Within r2SCAN+rVV10 and HSE06, TiMoTe3F (P3m1) (remark: signs depend on the cell's orientation) is found to have a piezoelectric charge constant (d15) of -10.5 pC/N, a piezoelectric charge constant (d22) of -0.1 pC/N, a piezoelectric charge constant (d31) of 1.6 pC/N and a piezoelectric charge constant (d33) of -9.7 pC/N.
Cu6TaVTe8 (No. 115) was studied in r2SCAN+rVV10 and r2SCAN (remark: signs depend on the cell's orientation), where its piezoelectric charge constant (d15) equals -4.7 pC/N and its piezoelectric charge constant (d31) equals -2.3 pC/N.
CaSc2MoO6 (No. 1) was studied in r2SCAN+U and HSE06 (remark: signs depend on the cell's orientation), where its piezoelectric charge constant (d11) equals 2.5 pC/N, its piezoelectric charge constant (d12) equals -2.8 pC/N, its piezoelectric charge constant (d13) equals 0.1 pC/N, its piezoelectric charge constant (d14) equals -0.1 pC/N, its piezoelectric charge constant (d15) equals -2.2 pC/N and its piezoelectric charge constant (d16) equals -0.4 pC/N.
Within r2SCAN, GaAl3N4 (Cm) (remark: signs depend on the cell's orientation) is found to have a piezoelectric charge constant (d11) of 1.9 pC/N, a piezoelectric charge constant (d12) of -1.5 pC/N, a piezoelectric charge constant (d13) of 0.1 pC/N, a piezoelectric charge constant (d15) of 5.0 pC/N, a piezoelectric charge constant (d24) of -1.5 pC/N and a piezoelectric charge constant (d26) of -2.4 pC/N.
Ba8Bi4O17 (No. 1) was studied in r2SCAN (remark: signs depend on the cell's orientation), where its piezoelectric charge constant (d21) equals -1.0 pC/N, its piezoelectric charge constant (d22) equals 0.9 pC/N, its piezoelectric charge constant (d23) equals -0.2 pC/N, its piezoelectric charge constant (d24) equals -0.8 pC/N, its piezoelectric charge constant (d25) equals -2.5 pC/N and its piezoelectric charge constant (d26) equals 5.8 pC/N.
TaNbO5 (No. 9) was studied in r2SCAN (remark: signs depend on the cell's orientation), where its piezoelectric charge constant (d11) equals -7.6 pC/N, its piezoelectric charge constant (d12) equals 0.2 pC/N, its piezoelectric charge constant (d13) equals -2.6 pC/N, its piezoelectric charge constant (d15) equals 29.1 pC/N, its piezoelectric charge constant (d24) equals 67.9 pC/N and its piezoelectric charge constant (d26) equals -33.5 pC/N.
AlTaO4 (No. 30) was studied in r2SCAN (remark: signs depend on the cell's orientation), where its piezoelectric charge constant (d15) equals -12.9 pC/N, its piezoelectric charge constant (d24) equals 16.3 pC/N, its piezoelectric charge constant (d31) equals -1.9 pC/N, its piezoelectric charge constant (d32) equals 3.0 pC/N and its piezoelectric charge constant (d33) equals -3.2 pC/N.
Within r2SCAN and HSE06, CuZn2WO6 (P1) (remark: signs depend on the cell's orientation) is found to have a piezoelectric charge constant (d11) of 13.1 pC/N, a piezoelectric charge constant (d12) of -3.3 pC/N, a piezoelectric charge constant (d13) of -31.2 pC/N, a piezoelectric charge constant (d14) of -0.6 pC/N, a piezoelectric charge constant (d15) of 7.4 pC/N and a piezoelectric charge constant (d16) of 0.2 pC/N.
Within r2SCAN, NaH2PO4·H2O (No. 33) (remark: signs depend on the cell's orientation) is found to have a piezoelectric charge constant (d15) of -0.5 pC/N, a piezoelectric charge constant (d24) of -3.7 pC/N, a piezoelectric charge constant (d31) of 1.3 pC/N, a piezoelectric charge constant (d32) of -0.7 pC/N and a piezoelectric charge constant (d33) of -3.9 pC/N.
Within r2SCAN, SbO(AsO4) (No. 19) (remark: signs depend on the cell's orientation) is found to have a piezoelectric charge constant (d14) of 1.8 pC/N, a piezoelectric charge constant (d25) of -0.2 pC/N and a piezoelectric charge constant (d36) of 0.9 pC/N.
Within r2SCAN, TiFeRuGe (F-43m) (remark: signs depend on the cell's orientation) is found to have a piezoelectric charge constant (d14) of 0.8 pC/N.
Within r2SCAN and PBEsol+U, Mg2RuO4 (P4122) (remark: signs depend on the cell's orientation) is found to have a piezoelectric charge constant (d14) of 0.3 pC/N.
Within r2SCAN, Zn3Ti2O7 (Cmc21) (remark: signs depend on the cell's orientation) is found to have a piezoelectric charge constant (d15) of 8.2 pC/N, a piezoelectric charge constant (d24) of 65.5 pC/N, a piezoelectric charge constant (d31) of -14.3 pC/N, a piezoelectric charge constant (d32) of 12.0 pC/N and a piezoelectric charge constant (d33) of 22.9 pC/N.
Within r2SCAN+rVV10 and r2SCAN, ordered Cd0.25Zn0.75Te (No. 215) (remark: signs depend on the cell's orientation) is found to have a piezoelectric charge constant (d14) of -0.4 pC/N.
Cu2MgSiSe3S (No. 8) was studied in r2SCAN (remark: signs depend on the cell's orientation), where its piezoelectric charge constant (d11) equals -0.3 pC/N, its piezoelectric charge constant (d12) equals 0.0 pC/N, its piezoelectric charge constant (d13) equals 0.3 pC/N, its piezoelectric charge constant (d15) equals -2.2 pC/N, its piezoelectric charge constant (d24) equals 4.1 pC/N and its piezoelectric charge constant (d26) equals 1.5 pC/N.
BiScTe3 (No. 160) was studied in r2SCAN+rVV10 and r2SCAN (remark: signs depend on the cell's orientation), where its piezoelectric charge constant (d15) equals -17.7 pC/N, its piezoelectric charge constant (d22) equals -9.7 pC/N, its piezoelectric charge constant (d31) equals -2.0 pC/N and its piezoelectric charge constant (d33) equals -20.4 pC/N.
NiAsO3 (No. 1) was studied in r2SCAN+U and HSE06 (remark: signs depend on the cell's orientation), where its piezoelectric charge constant (d31) equals 4.4 pC/N, its piezoelectric charge constant (d32) equals -2.6 pC/N, its piezoelectric charge constant (d33) equals -4.1 pC/N, its piezoelectric charge constant (d34) equals -7.7 pC/N, its piezoelectric charge constant (d35) equals 1.9 pC/N and its piezoelectric charge constant (d36) equals 3.5 pC/N.
ordered AuInSe1.5S0.5 (No. 5) was studied in r2SCAN+rVV10 and r2SCAN (remark: signs depend on the cell's orientation), where its piezoelectric charge constant (d34) equals -14.4 pC/N and its piezoelectric charge constant (d36) equals 4.0 pC/N.
Ca2MgAsP (No. 36) was studied in r2SCAN (remark: signs depend on the cell's orientation), where its piezoelectric charge constant (d15) equals 1.6 pC/N, its piezoelectric charge constant (d24) equals -7.6 pC/N, its piezoelectric charge constant (d31) equals 2.1 pC/N, its piezoelectric charge constant (d32) equals -6.1 pC/N and its piezoelectric charge constant (d33) equals 5.1 pC/N.
Within r2SCAN, BeZnSi2As4 (No. 82) (remark: signs depend on the cell's orientation) is found to have a piezoelectric charge constant (d14) of 1.9 pC/N, a piezoelectric charge constant (d15) of 0.1 pC/N, a piezoelectric charge constant (d31) of 0.2 pC/N and a piezoelectric charge constant (d36) of 2.2 pC/N.
ordered Hg0.2Cd0.8Te (No. 160) was studied in r2SCAN+rVV10 and r2SCAN (remark: signs depend on the cell's orientation), where its piezoelectric charge constant (d15) equals -2.2 pC/N, its piezoelectric charge constant (d22) equals -2.1 pC/N, its piezoelectric charge constant (d31) equals -1.4 pC/N and its piezoelectric charge constant (d33) equals 2.8 pC/N.
Within r2SCAN+rVV10 and r2SCAN, ordered Mg0.75Zn0.25Te (No. 215) (remark: signs depend on the cell's orientation) is found to have a piezoelectric charge constant (d14) of 4.9 pC/N.
Within r2SCAN, SrAl2O(BO3)2 (R32) (remark: signs depend on the cell's orientation) is found to have a piezoelectric charge constant (d11) of 3.6 pC/N and a piezoelectric charge constant (d14) of -9.3 pC/N.
Within r2SCAN+rVV10 and r2SCAN, CaAg2SnS4 (No. 121) (remark: signs depend on the cell's orientation) is found to have a piezoelectric charge constant (d14) of -22.5 pC/N and a piezoelectric charge constant (d36) of -53.1 pC/N.